Crystal; Case; Functional; Remark; Core-level Ga 2p binding-energy shift (relative to its element's mean in the defect-free film) [eV]
low-density amorphous InGaZnO4 (5.24 g/cm³); "Ga atom (neighbours O at 1.83, 1.84 and 1.95 Å; H at 1.59 Å; nearest metal Ga at 3.04 Å; 1.59 Å from the defect) at an O vacancy holding two H (charge +2; as one H on metal and a hydroxyl; the missing O was bonded to 2 Ga and 1 Zn; nearest metals Ga at 1.8 Å, Zn at 2.0 Å, Ga at 2.7 Å, Zn at 3.1 Å and Zn at 3.6 Å)"; r²SCAN ΔSCF; "not checked against measurements; a learned potential made the glass; without the cell's charged background, about 0.2 eV higher per unit of positive charge"; 0.34